Task: estimate the transition-state theory on rev-vdW-DF2//r2SCAN+rVV10 result for the etch step (*Si)2(*SiH)Si(NH2) + HCl(g) → (*Si)2SiCl(NH2) + *SiH2 (HCl breaking the Si-Si dimer bond) on (100) silicon with a 2×1 dimer reconstruction and every dimer atom singly H-terminated (1.18 nm² slab model) (remark: r2SCAN+rVV10 missed its lab check on barriers; a higher saddle may lie on the way; a proton is already shared or passed in the adsorbed state).
Answer: decadic logarithm of the barrier-crossing rate constant in s⁻¹ from the adsorbed state at 25 °C -6.5, decadic logarithm of the barrier-crossing rate constant in s⁻¹ from the adsorbed state at 250 °C 2.1 and decadic logarithm of the barrier-crossing rate constant in s⁻¹ from the adsorbed state at 600 °C 6.8

Task: estimate the transition-state theory on HSE06-D3(BJ)//r2SCAN+rVV10 result for the reaction O-H* + O-GaMe2* → (O)2GaMe* + CH4 (later ligand exchange; following O-H* + GaMe3 → O-GaMe2* + CH4; the grafted Ga is bonded to one O and one OH of the surface) on monoclinic HfO2(-111) hydroxylated to 2.3 terminal OH/nm² and 2.3 bridging OH/nm² (lateral cell size 1.31 nm²) (remark: r2SCAN+rVV10 missed its lab check on barriers).
Answer: decadic logarithm of the unimolecular rate constant in s⁻¹ for barrier crossing at 100 °C -8.4, decadic logarithm of the unimolecular rate constant in s⁻¹ for barrier crossing at 200 °C -3.9, decadic logarithm of the unimolecular rate constant in s⁻¹ for barrier crossing at 300 °C -0.9 and decadic logarithm of the unimolecular rate constant in s⁻¹ for barrier crossing at 400 °C 1.2

Task: estimate the transition-state theory on HSE06-D3(BJ)//r2SCAN+rVV10 result for the reaction AsH2C(CH3)3(g) → AsHC(CH3)3* + H* (dissociative adsorption; AsHC(CH3)3 goes to the Al atom and H to the Sb atom) at two bonded surface atoms (bare Al and bare Sb) on clean (110) face of AlSb (lateral cell area of 1.61 nm²) (remark: r2SCAN+rVV10 missed its lab check on barriers).
Answer: log k (base 10, s⁻¹) referenced to the adsorbed state, T = 400 °C 3.5, log k (base 10, s⁻¹) referenced to the adsorbed state, T = 550 °C 5.3 and log k (base 10, s⁻¹) referenced to the adsorbed state, T = 700 °C 6.5

Task: estimate the transition-state theory on r2SCAN+rVV10 result for the reaction Ga(C2H5)3(g) → Ga(C2H5)2* + C2H5* (dissociative adsorption; Ga(C2H5)2 goes to the P atom and C2H5 to the Ga atom) at the two atoms of one dimer (bare Ga and bare P) on adsorbate-free GaP(001) in the 2×4 mixed-dimer structure (lateral cell area of 2.36 nm²) (remark: this method missed its lab check on barriers).
Answer: log k (base 10, s⁻¹) referenced to the adsorbed state, T = 400 °C 10.0, log k (base 10, s⁻¹) referenced to the adsorbed state, T = 550 °C 10.6 and log k (base 10, s⁻¹) referenced to the adsorbed state, T = 700 °C 11.0

Task: estimate the transition-state theory on r2SCAN+rVV10 result for the etch step (*N)SiF3 + HCl(g) → *NH + SiClF3(g) (HCl breaking the last Si-N back bond; once the site has reacted with 2 HF) on amorphous Si3N4 substrate covered with NH2 at 4.3 per nm² and NH at 4.3 per nm² (Si center with bond distances of 1.58, 1.58 and 1.58 Å to F and 1.67 Å to N before reaction, 1.67 Å bond cleaved, 1.16 nm² simulation cell) (remark: this method missed its lab check on barriers; a higher saddle may lie on the way; a proton is already shared or passed in the adsorbed state; its edge-sharing tetrahedra may be unusually reactive; one patch of a glass that a learned potential made; one site of one small amorphous model; the surface is metastable, as it has a lower form).
Answer: decadic logarithm of the barrier-crossing rate constant in s⁻¹ from the adsorbed state at 25 °C -11.2, decadic logarithm of the barrier-crossing rate constant in s⁻¹ from the adsorbed state at 250 °C -1.1 and decadic logarithm of the barrier-crossing rate constant in s⁻¹ from the adsorbed state at 600 °C 4.3

Q: What does transition-state theory on rev-vdW-DF2//r2SCAN+rVV10 give for the etch step *RuO + *F → RuOF(g) (the Ru is an adatom, and takes F from the terrace) on Ru(10-10) with a terrace F density of 1.1 per nm² (A = 0.92 nm² per surface cell) (remark: not checked against measurements; its electronic state is in doubt; r2SCAN+rVV10's magnetism here may be an artefact; the products lie above the transition state)?
A: The log10(k [s⁻¹]) of the activated step at 25 °C is 5.8, the log10(k [s⁻¹]) of the activated step at 250 °C is 8.8 and the log10(k [s⁻¹]) of the activated step at 600 °C is 10.4.

Task: estimate the transition-state theory on r2SCAN+rVV10 result for the reaction Ga(CH3)2* + H* → GaCH3* + CH4(g) (elimination from an adsorbed fragment; the group's CH3 leaves with the other site's H) at two bonded surface atoms (Ge-Ga(CH3)2 and Ge-H) on otherwise H-passivated Ge(110) surface (lateral cell area of 1.36 nm²) (remark: not checked against measurements).
Answer: common logarithm of the reaction rate constant over the barrier (s⁻¹) at T = 300 °C -2.4, common logarithm of the reaction rate constant over the barrier (s⁻¹) at T = 400 °C -0.1 and common logarithm of the reaction rate constant over the barrier (s⁻¹) at T = 500 °C 1.6

Task: estimate the transition-state theory on HSE06-D3(BJ)//r2SCAN+rVV10 result for the reaction O-H* + InMe2(dmp) → O-InMe(dmp)* + CH4 (first ligand exchange; dmp = 3-dimethylaminopropyl) on hydroxylated α-Al2O3(0001), with 15.3 bridging OH per nm² (1.37 nm² cell) (remark: r2SCAN+rVV10 missed its lab check on barriers).
Answer: decadic logarithm of the unimolecular rate constant (s⁻¹) for reaction of the adsorbed complex at 100 °C -0.8, decadic logarithm of the unimolecular rate constant (s⁻¹) for reaction of the adsorbed complex at 200 °C 2.0, decadic logarithm of the unimolecular rate constant (s⁻¹) for reaction of the adsorbed complex at 300 °C 3.8 and decadic logarithm of the unimolecular rate constant (s⁻¹) for reaction of the adsorbed complex at 400 °C 5.1

Task: estimate the transition-state theory on r2SCAN+rVV10 result for the etch step (*O)3Si(NH2) + HCl(g) → (*O)3SiCl + NH3(g) (HCl replacing NH2) on α-cristobalite SiO2(101) at 4.9 NH2/nm² (1.63 nm² slab model) (remark: this method missed its lab check on barriers; a higher saddle may lie on the way; a lower path may exist; a proton is already shared or passed in the adsorbed state; the saddle covers only a later part of the step; the surface is metastable, as it has a lower form).
Answer: decadic logarithm of the barrier-crossing rate constant in s⁻¹ from the adsorbed state at 25 °C -8.4, decadic logarithm of the barrier-crossing rate constant in s⁻¹ from the adsorbed state at 250 °C 1.0 and decadic logarithm of the barrier-crossing rate constant in s⁻¹ from the adsorbed state at 600 °C 6.0

Q: What does transition-state theory on rev-vdW-DF2//r2SCAN+rVV10 give for the reaction AsH2C(CH3)3(g) → AsHC(CH3)3* + H* (dissociative adsorption; AsHC(CH3)3 goes to the Ge atom and H to the Sn atom) at the two atoms of one dimer (bare Ge and bare Sn) on otherwise H-covered Ge(001)-2×1 (2.56 nm² cell) (remark: r2SCAN+rVV10 missed its lab check on barriers)?
A: The log k (base 10, s⁻¹) referenced to the adsorbed state, T = 300 °C is 6.1, the log k (base 10, s⁻¹) referenced to the adsorbed state, T = 400 °C is 7.1 and the log k (base 10, s⁻¹) referenced to the adsorbed state, T = 500 °C is 7.8.

Q: What does transition-state theory on rev-vdW-DF2//r2SCAN+rVV10 give for the reaction ZnEt* → Zn* + Et* (further dissociation; following ZnEt2 → ZnEt* + Et*; the grafted Zn is bonded to three Cu of the surface) on pristine Cu(111) surface (lateral cell area of 0.88 nm²) (remark: not checked against measurements; other bonds change too)?
A: The common logarithm of the reaction rate constant over the barrier (s⁻¹) at T = 100 °C is -0.2, the common logarithm of the reaction rate constant over the barrier (s⁻¹) at T = 200 °C is 2.4, the common logarithm of the reaction rate constant over the barrier (s⁻¹) at T = 300 °C is 4.1 and the common logarithm of the reaction rate constant over the barrier (s⁻¹) at T = 400 °C is 5.4.

Q: What does transition-state theory on HSE06-D3(BJ)//r2SCAN+rVV10 give for the ligand transfer Cl* + Zn(C2H5)2 → C2H5* + ZnCl(C2H5), which hands C2H5 to a top Zn atom (originally bonded to 4 Cl) on δ-ZnCl2(100) surface (A = 1.82 nm² per surface cell) (remark: r2SCAN+rVV10 missed its lab check on barriers; a lower path may exist; the products lie above the transition state; the saddle may be that of another motion)?
A: The common logarithm of the elementary-step rate constant in s⁻¹ at 150 °C, referenced to the adsorbed state is 2.7, the common logarithm of the elementary-step rate constant in s⁻¹ at 250 °C, referenced to the adsorbed state is 4.5 and the common logarithm of the elementary-step rate constant in s⁻¹ at 350 °C, referenced to the adsorbed state is 5.7.

Task: estimate the transition-state theory on rev-vdW-DF2//r2SCAN+rVV10 result for the reaction Zn(C2H5)2(g) → ZnC2H5* + C2H5* (dissociative adsorption; ZnC2H5 goes to the As atom and C2H5 to the In atom) at a threefold atom at the trench's edge and the dimer atom that it bears (bare In and bare As) on clean InAs(001)-β2(2×4) (2.96 nm² cell) (remark: r2SCAN+rVV10 missed its lab check on barriers).
Answer: log k (base 10, s⁻¹) referenced to the adsorbed state, T = 400 °C 8.8, log k (base 10, s⁻¹) referenced to the adsorbed state, T = 550 °C 9.3 and log k (base 10, s⁻¹) referenced to the adsorbed state, T = 700 °C 9.8

Q: What does transition-state theory on r2SCAN+rVV10 give for the etch step (*Ge)(*Si)(*SiH)GeF + HF(g) + H2O(g) → (*Ge)(*Si)GeF2 + *SiH2 + H2O(g) (HF breaking the Ge-Si dimer bond, with H2O as the proton's relay) on Si0.5Ge0.5(100)-(2×1), with one H on each dimer atom (at the Ge that starts bonded to F at 1.77, Si at 2.40, Si at 2.46 and Ge at 2.44 Å, whose 2.46 Å bond breaks, 1.22 nm² cell) (remark: this method missed its lab check on barriers; one random arrangement of the alloy)?
A: The decadic logarithm of the barrier-crossing rate constant in s⁻¹ from the adsorbed state at 25 °C is -11.0, the decadic logarithm of the barrier-crossing rate constant in s⁻¹ from the adsorbed state at 250 °C is -1.1 and the decadic logarithm of the barrier-crossing rate constant in s⁻¹ from the adsorbed state at 600 °C is 4.1.

Task: estimate the transition-state theory on rev-vdW-DF2//r2SCAN+rVV10 result for the etch step *Zr + *OH + HF(g) + H2O(g) → *Zr-F + H2O(g) + H2O(g) (HF turning OH into H2O, with H2O as the proton's relay) on monoclinic ZrO2(001) carrying 7.5 bridging OH groups per nm² (1.07 nm² slab model) (remark: not checked against measurements; the barrier may be largely the molecule's release from another site; the products lie above the transition state).
Answer: decadic logarithm of the barrier-crossing rate constant in s⁻¹ from the adsorbed state at 25 °C 5.7, decadic logarithm of the barrier-crossing rate constant in s⁻¹ from the adsorbed state at 250 °C 8.9 and decadic logarithm of the barrier-crossing rate constant in s⁻¹ from the adsorbed state at 600 °C 10.6

Task: estimate the transition-state theory on HSE06-D3(BJ)//r2SCAN+rVV10 result for the reaction O-GaCl2* + H2O → O-GaCl(OH)* + HCl (co-reactant's ligand exchange; following O-H* + GaCl3 → O-GaCl2* + HCl; the grafted Ga is bonded to one O and two OH of the surface) on hydroxylated beta-Ga2O3 (010) surface with 5.8 terminal and 5.8 bridging OH groups per square nanometre (lateral cell area of 1.37 nm²) (remark: r2SCAN+rVV10 missed its lab check on barriers; the barrier may be largely the molecule's release from another site; the saddle may be that of another motion).
Answer: log k (base 10, s⁻¹) referenced to the adsorbed state, T = 300 °C 1.6 and log k (base 10, s⁻¹) referenced to the adsorbed state, T = 400 °C 3.1